Computed values

With r2SCAN+rVV10//rev-vdW-DF2, we obtain for the carbon-depositing step CH2C(C)C(C)CHCHC* → CH2C(C)CCHCHC* + C* on the (0001) face of ruthenium (remark: not checked against measurements) a reaction energy for separately adsorbed reactants and products of 0.18 eV.
Calculations on the loss of one H atom from adsorbed SiH3F to the Mo(321) surface, leaving SiH2F* and H* with RPBE//rev-vdW-DF2 (remark: not checked against measurements) yield a reaction energy for separately adsorbed reactants and products of -0.99 eV.